AsBaPd, (11-20) thin film, about 9 Å thick, with nickel in place of the outermost palladium by DFT-r2SCAN -> density of states within about 0.2 eV of the Fermi energy 0.921 states/eV per atom
Hf3ZrSe5Te3 (space group P1), Nb substituting for Hf (next to 4 Se and 2 Te), 1 in 6 by HISS (remark: doubtful) -> net spin magnetic moment per cell 1 μ_B, largest on-site spin moment 0.928 μ_B
TaZn2Ga4 (space group I4/mmm) by DFT-PBEsol -> density of states within about 0.4 eV of the Fermi energy 0.358 states/eV per atom
Br10CsRbSn4 (space group I422, #97) by MS2 (remark: doubtful: it includes the strain energy of another functional's geometry) -> ΔHf -1.14 eV per atom
Cs2PbTe2 (space group C2/c, #15) by AM05 -> calculated width of the largest electronic gap close to EF 1.694 eV, calculated energy separation between the highest filled and lowest empty states 1.694 eV
CoNi2W (space group I4/mmm, #139) by EAM (force field) -> cell volume per atom 11.9 Å³/atom
BaCa3O12Ti2Zr2 (space group R3m, #160) by SevenNet-l3i5 (machine-learned potential) -> ΔHf -3.10 eV per atom
O2SSc6Zr3 (space group C2/m, #12) by DFT-PBEsol -> cell volume per atom 18.4 Å³/atom
MoN3Y(0 1 0) slab (space group Pmc21, #26), thickness t = 11.8 Å by HSE12s -> electron affinity χ 3.60 eV
NbRh (space group P4/mmm, #123), Ti_Nb defect, substitution level 1/16 by DFT-r2SCAN (remark: doubtful) -> energy of substitution -0.54 eV
AsBi3Te3(0 1 0) slab (space group P21/m, #11), thickness t = 10.8 Å by BLYP -> workfunction 4.24 eV
Hf2Ru(1 1 0) slab (space group P4/mmm, #123), thickness t = 4.5 Å by DFT-PBEsol -> workfunction 3.99 eV
Pb6S2Se3Te (space group P-3m1, #164), neutral V_Se defect (site 1 of 2), 48-atom supercell, referenced to the pure elements by r2SCAN+rVV10+SOC (remark: doubtful: it includes the strain energy of another functional's geometry) -> ΔEf 2.29 eV
Au4PdSn (space group P-1, #2) by DFT-PBEsol -> cell volume per atom 17.3 Å³/atom
Mg6InBi5 (space group P-1), (010) surface, 19.6 Å film by PET-MAD-S 1.6 (machine-learned potential) -> specific surface energy 0.39 J/m2
Mg4Zn3 (space group P6/mmm, #191), neutral V_Zn defect, 42-site supercell by DFT-PBEsol -> density of states within about 0.4 eV of the Fermi energy 0.338 states/eV per atom